Calculated properties

Q: What does r2SCAN+rVV10 give for wurtzite-type AlN with calcium substituted on 8.33% and titanium on 8.33% of the cation sites ((0001) layer under equibiaxial strain of -1%, one Al40Ca4Ti4N48 special quasi-random cell, domain-wall-free polarity inversion through the h-BN-like layered structure)?
A: The mean anion displacement relative to the cations is 1.198 Å and the effective anion charge averaged over the switching path is -2.98 e.

Q: What does r2SCAN+rVV10 give for the polar Pca2₁ phase of ZrO2 with 6.25 cat.% Ga and compensating vacancies on 1.56% of O sites ((001) film with ε_xx = ε_yy = 0% in the film plane, one Zr30Ga2O63 SQS supercell, homogeneous reversal, former spacer layers carrying the polarization afterwards and former polar layers acting as spacers)?
A: The mean anion displacement relative to the cations is 0.451 Å and the effective anion charge averaged over the switching path is -1.98 e.

Task: estimate the r2SCAN+rVV10 result for wurtzite-type AlN with calcium substituted on 16.7% and hafnium on 16.7% of the cation sites ((0001) layer under equibiaxial strain of 0%, one Al32Ca8Hf8N48 special quasi-random cell, domain-wall-free polarity inversion through the h-BN-like layered structure).
Answer: mean anion displacement relative to the cations 1.120 Å and effective anion charge averaged over the switching path -3.03 e

Q: What does r2SCAN+rVV10 give for ZrO2:(La,H) in the polar Pca2₁ phase, 3.12% cation-site La and 1.56% anion-site H (fully relaxed, one Zr31LaO63H SQS, uniform switching through the tetragonal P4_2/nmc structure)?
A: The mean anion displacement relative to the cations is 0.562 Å and the effective anion charge averaged over the switching path is -1.93 e.

Task: estimate the r2SCAN+rVV10 result for the polar Pca2₁ phase of HfO2 with 6.25 cat.% La and compensating vacancies on 1.56% of O sites ((001) film, +1% biaxial strain, Hf30La2O63 SQS cell, homogeneous polarization switching via the tetragonal phase) (remark: the tetragonal structure is no minimum here, so the path may pass by others).
Answer: mean anion displacement relative to the cations 0.506 Å and effective anion charge averaged over the switching path -1.90 e

Task: estimate the r2SCAN+rVV10 result for polar Pca2₁ ZrO2 with anion-site N at 3.12% and charge-compensating O vacancies at 1.56% of the O sites ((001)-oriented film under -2% in-plane biaxial strain, Zr32O61N2 cell, homogeneous switching through the tetragonal structure).
Answer: mean anion displacement relative to the cations 0.562 Å and effective anion charge averaged over the switching path -2.06 e

Task: estimate the r2SCAN+rVV10 result for wurtzite ZnO alloyed with Ca at 8.33% of the cation sites ((0001) layer under equibiaxial strain of 0%, one Zn44Ca4O48 special quasi-random cell, domain-wall-free polarity inversion through the h-BN-like layered structure).
Answer: mean anion displacement relative to the cations 1.214 Å and effective anion charge averaged over the switching path -2.00 e

Q: What does r2SCAN+rVV10 give for polar orthorhombic (Pca2_1) Hf0.5Zr0.5O2, La on 6.25% of cation sites, Ce on 3.12% of cation sites, compensating O vacancies on 1.56% of O sites (zero stress, single Zr15Hf14La2CeO63 SQS, homogeneous polarization switching via Pbcm, O ions crossing the cation planes)?
A: The mean anion displacement relative to the cations is 0.738 Å and the effective anion charge averaged over the switching path is -2.03 e.

Task: estimate the r2SCAN+rVV10 result for the polar Pca2₁ phase of ZrO2 with 6.25 cat.% Ba and compensating vacancies on 3.12% of O sites ((001) layer under equibiaxial strain of 0%, one Zr30Ba2O62 special quasi-random cell, domain-wall-free switching through Pbcm with oxygen displaced across the cation layers).
Answer: mean anion displacement relative to the cations 0.654 Å and effective anion charge averaged over the switching path -2.03 e

Task: estimate the r2SCAN+rVV10 result for polar orthorhombic (Pca21) HfO2 with Sr on 3.12% of the cation sites and Nb on 6.25% of the cation sites (zero stress, single Hf29Nb2SrO64 SQS, homogeneous polarization switching via Pbcm, O ions crossing the cation planes).
Answer: mean anion displacement relative to the cations 0.689 Å and effective anion charge averaged over the switching path -2.04 e

Task: estimate the r2SCAN+rVV10 result for wurtzite GaN with Zn on 8.33% of the cation sites and Ge on 8.33% of the cation sites (stress-free, one quasi-random Ga40Zn4Ge4N48 cell, uniform polarization reversal through the layered hexagonal structure).
Answer: mean anion displacement relative to the cations 1.277 Å and effective anion charge averaged over the switching path -2.98 e

Q: What does r2SCAN+rVV10 give for wurtzite-type AlN with indium substituted on 4.17% and yttrium on 4.17% of the cation sites (σ = 0, Al44In2Y2N48 SQS (one configuration), homogeneous P reversal, wurtzite → h-BN-like → inverted wurtzite)?
A: The mean anion displacement relative to the cations is 1.179 Å and the effective anion charge averaged over the switching path is -2.97 e.

Task: estimate the r2SCAN+rVV10 result for the polar Pca2₁ phase of HfO2 with 6.25 cat.% Ca and compensating vacancies on 3.12% of O sites ((111) film, -2% biaxial strain, Hf30Ca2O62 SQS cell, homogeneous polarization switching via the tetragonal phase) (remark: the tetragonal structure is distorted).
Answer: mean anion displacement relative to the cations 0.513 Å and effective anion charge averaged over the switching path -1.95 e

Q: What does r2SCAN+rVV10 give for HfO2:(Y,H) in the polar Pca2₁ phase, 6.25% cation-site Y and 3.12% anion-site H (zero external stress, one special quasi-random Hf30Y2O62H2 cell, domain-wall-free switching with interchange of the spacer and polar layers)?
A: The mean anion displacement relative to the cations is 0.555 Å and the effective anion charge averaged over the switching path is -1.91 e.

Task: estimate the r2SCAN+rVV10 result for polar orthorhombic (Pca21) Hf0.25Zr0.75O2 with Sr on 6.25% of the cation sites and compensating vacancies on 3.12% of the O sites (stress-free, one quasi-random Zr23Hf7Sr2O62 cell, uniform polarization reversal with oxygen crossing the cation planes, through Pbcm).
Answer: mean anion displacement relative to the cations 0.682 Å and effective anion charge averaged over the switching path -2.01 e

Q: What does r2SCAN+rVV10 give for HfO2:(Gd,F) in the polar Pca2₁ phase, 6.25% cation-site Gd and 3.12% anion-site F (fully relaxed, one Hf30Gd2O62F2 SQS, uniform switching through the tetragonal P4_2/nmc structure) (remark: the tetragonal structure is distorted)?
A: The mean anion displacement relative to the cations is 0.560 Å and the effective anion charge averaged over the switching path is -1.88 e.

Q: What does r2SCAN+rVV10 give for polar orthorhombic (Pca21) HfO2 with Al on 6.25% of the cation sites and Nb on 6.25% of the cation sites ((001) film at -2% biaxial strain, one quasi-random Hf28Al2Nb2O64 cell, uniform polarization reversal through the tetragonal structure) (remark: the tetragonal structure is distorted)?
A: The mean anion displacement relative to the cations is 0.559 Å and the effective anion charge averaged over the switching path is -2.04 e.

Task: estimate the r2SCAN+rVV10 result for the polar Pca2₁ phase of HfO2 with 6.25 cat.% Gd and compensating vacancies on 1.56% of O sites ((001) film, 0% biaxial strain, Hf30Gd2O63 SQS cell, homogeneous polarization switching via the tetragonal phase).
Answer: mean anion displacement relative to the cations 0.536 Å and effective anion charge averaged over the switching path -1.95 e

Task: estimate the r2SCAN+rVV10 result for the polar Pca2₁ phase of HfO2 with 12.5 cat.% Al and compensating vacancies on 3.12% of O sites ((001) film with ε_xx = ε_yy = 0% in the film plane, one Hf28Al4O62 SQS supercell, homogeneous reversal, former spacer layers carrying the polarization afterwards and former polar layers acting as spacers) (remark: a more distorted form of the stress-free polar phase is lower).
Answer: mean anion displacement relative to the cations 0.330 Å and effective anion charge averaged over the switching path -1.95 e

Q: What does r2SCAN+rVV10 give for polar orthorhombic (Pca21) Hf0.5Zr0.5O2 with Ba on 6.25% of the cation sites and Ta on 12.5% of the cation sites (stress-free, one quasi-random Hf13Zr13Ta4Ba2O64 cell, uniform polarization reversal through the tetragonal structure)?
A: The mean anion displacement relative to the cations is 0.590 Å and the effective anion charge averaged over the switching path is -1.92 e.